Calculations on Ba₄Zn₂BiSb₃ in #8 with GGA-PBE yield a mean distance from Bi to its 2 nearest neighbours of 2.897 Å and a mean distance from Sb to its 2 nearest neighbours of 2.809 Å.